Calculated properties

crystal	symmetry	case	theory	remark	ΔEB(Ta 4f) relative to Ta_Hf (q = +1) [eV]
ordered Hf0.5Zr0.5O2	Pc, #7	tantalum replacing hafnium complexed with lanthanum replacing zirconium (Ta_Hf–La_Zr), polar orthorhombic phase, Hf and Zr in alternate (001) planes, charge 0, atom: Ta with 7 O at 1.93 to 2.30 Å, part of the defect	HSE06 ΔSCF on r2SCAN geometries	such values missed their lab check, which had only other elements; the frozen core may make Ta's shifts 10 to 20% too large	-0.29